[DFT (r2SCAN)] BaIrO3 (space group P63/mmc): average Bader charge of Ba = 1.65 e, average Bader charge of Ir = 1.56 e, average Bader charge of O = -1.07 e
[DFT (r2SCAN)] CaPd₄Sn₂Sr (space group P6̄m2): average Bader charge of Sr = 1.41 e, average Bader charge of Ca = 1.42 e, average Bader charge of Pd = -0.79 e, average Bader charge of Sn = 0.17 e
[r2SCAN+rVV10] LiTlPo (space group P4/nmm): average Bader charge of Li = 0.88 e, average Bader charge of Tl = 0.33 e, average Bader charge of Po = -1.20 e
[DFT (r2SCAN)] AlPt₆Ti (space group P4/mmm): average Bader charge of Ti = 1.70 e, average Bader charge of Pt = -0.64 e, average Bader charge of Al = 2.12 e